First-principles data

Crystal, Functional, Remark, Activation energy including any defect formation (along [1-10]) [eV], Activation energy including any defect formation (along [11-1]) [eV], Activation energy in the easiest direction minus the bulk's [eV], "Activation energy in the easiest direction minus the bulk's, plus the segregation energy [eV]"
grain boundary diffusion of Ag in bcc Mo along the Σ3(112)[1-10] symmetric tilt boundary, RPBE, the same calculation in r2SCAN missed its lab check, 3.51, 3.36, -0.16, -0.52